Computed values

[r2SCAN] intermetallic MnCoNi2 [P4/mmm, No. 123]: Mn local moment = 3.54 μ_B, Co local moment = 2.02 μ_B, Ni local moment = 0.77 μ_B